1. copper tantalum oxide (Cu3Ta7O19) [P6_3/m], neutral missing oxygen atom: r2SCAN total magnetic moment change ΔM upon vacancy formation 0.00 μB